* Fe₂CuAl₃ [P4/mmm, #123], -1.5% [110] uniaxial strain: PBEsol lattice parameter a 2.875 Å, unit-cell parameter c 8.560 Å, mass density 6.012 g cm⁻³, nearest-neighbor distance averaged over all atoms 2.438 Å, shortest center-to-vertex distance in the Al coordination polyhedron 2.401 Å, longest Al–neighbour distance in the first coordination sphere 3.107 Å
* Ba₂AgAu₄Sb₃ [P4̄m2, #115]: PET-OMAD-S (machine-learned potential) (remark: without LO-TO splitting) top zone-centre optical mode 163 cm⁻¹